Simulation summary

At the DFT-HSE06 level, interstitial C near the interface between nitrided SiO2 and the (11-20) face of 4H-SiC (7.3 Å into 4H-SiC from interface 2, bonded to 1 C + 2 Si at charge +2 and to 1 C + 3 Si at charge -2) (remark: one site in one model) shows a net spin moment (charge state -1) of 1 μB, a length of the C atom's shortest bond, to C (charge state -1) of 1.412 Å, an intrinsic atomic orbital (IAO) charge of the C atom (charge state -1) of -0.71 e and a largest Hirshfeld spin of one atom, on C (charge state -1) of 0.36 μB.
At the DFT-HSE06 level, O-vacancy defect near the interface of an amorphous La2O3 film on amorphous HfO2 (at a depth of 0.5 Å in amorphous HfO2 from interface 1, with 2 Hf and 2 La nearest neighbors) (remark: one site in one model) shows a net spin moment (charge state +1) of 1 μB, a shortest distance across the vacancy, Hf-Hf (charge state +1) of 3.53 Å and a largest Hirshfeld spin of one atom, on Hf (charge state +1) of 0.32 μB.
At the DFT-HSE06 level, V_O + N near the interface of a-SiO2 on a-InGaZnO4 (model 2) (depth in a-InGaZnO4 = 2.3 Å, relative to interface 1) (remark: one site in one model) shows a net spin moment (charge state +3) of 0.00 μB, a length of the N atom's shortest bond, to O (charge state +3) of 1.418 Å and an intrinsic atomic orbital (IAO) charge of the N atom (charge state +3) of -0.27 e.
According to DFT-HSE06, Si substitutional at the Se site of freestanding single-layer GaSe (remark: such sites, shapes and spins missed their lab check) has a net spin moment (charge -2) of 0.0 μB, a distance from the Si atom to its nearest neighbour, Ga (charge -2) of 2.40 Å and a Bader charge of the Si atom (charge -2) of -0.13 e.
According to DFT-HSE06, N on O's site with added H near the interface of amorphous Al2O3 on amorphous InGaZnO4 (6.6 Å into the amorphous InGaZnO4 from interface 2) (remark: one site in one model; the passivant doesn't stay bonded at the defect) has a net spin moment (charge state +4) of 2 μB and a largest Hirshfeld spin of one atom, on N (charge state +4) of 1.05 μB.
At the DFT-HSE06 level, interstitial H near the interface of amorphous HfO2 on amorphous Al2O3 (1.9 Å into the amorphous Al2O3 from interface 1, bonded to 1 O at charge +1, bonded to 2 Al at charge -1) (remark: one site in one model) shows a net spin moment (charge state +1) of 0.00 μB, a length of the H atom's shortest bond, to O (charge state +1) of 0.997 Å and an intrinsic atomic orbital (IAO) charge of the H atom (charge state +1) of 0.39 e.
According to DFT-HSE06, nitrogen on the oxygen site near the interface of a-HfO2 on a-In3GaZn2O8 (at a depth of 2.6 Å in amorphous In3GaZn2O8 from interface 1, with 3 In and 1 Zn nearest neighbors) (remark: one site in one model; its depth differs with its charge) has a net spin moment (charge state +5) of 0.00 μB, a length of the N atom's shortest bond, to O (charge state +5) of 1.211 Å and an intrinsic atomic orbital (IAO) charge of the N atom (charge state +5) of 0.35 e.
At the RPBE-D3(0) on r²SCAN+rVV10 geometries level, a lone NH3 molecule on free-standing monolayer 1H-MoS2 with one Mo and its full shell of six S neighbours removed (chemisorbed) (remark: one such state, which may not be the lowest) shows a net spin moment of 2 μB, a size of the largest atomic moment that opposes the main one (in its PAW sphere) of 0.21 μB and a size of the largest atomic moment (in its PAW sphere) of 0.61 μB.